Calculated properties

| Formula | Symmetry | System | Theory | Remark | Result |
|---|---|---|---|---|---|
| corundum (Al2O3) | - | F(i), in the lowest form on its migration path | DFT (r2SCAN) | not checked against measurements | lowest eigenvalue of the elastic dipole tensor in charge state -1, with the Fermi level at the VBM (positive for lattice expansion) 1.0 eV; P_2 (principal elastic dipole components ordered P_1 ≤ P_2 ≤ P_3, positive = expansive), q = -1, E_F = E_VBM 20.5 eV; largest principal value of the elastic dipole tensor in charge state -1 with the Fermi level at the VBM (positive for lattice expansion) 20.5 eV |
| HfO2 | Pca21 | (F(O)–V(O)) defect complex, in its lowest form at each charge | hybrid DFT (HSE06) | the supercell may bias an open shell's anisotropy; not checked against measurements | lowest eigenvalue of the elastic dipole tensor in charge state 0 (positive for lattice expansion) -5.3 eV; median of the three elastic dipole tensor eigenvalues for the defect with charge 0 (positive when the crystal tends to expand) -0.8 eV; highest principal component of the elastic dipole tensor, P_max (charge state 0, positive for expansion of the host) 3.2 eV |
| β-SiC | - | (O(C)–V(C)) defect complex, in its lowest form at each charge | DD-r2SCAN | not checked against measurements | lowest eigenvalue of the elastic dipole tensor in charge state +2, with the Fermi level at the VBM (positive for lattice expansion) -21.6 eV; P_2 (principal elastic dipole components ordered P_1 ≤ P_2 ≤ P_3, positive = expansive), q = +2, E_F = E_VBM -7.8 eV; largest principal value of the elastic dipole tensor in charge state +2 with the Fermi level at the VBM (positive for lattice expansion) 21.1 eV |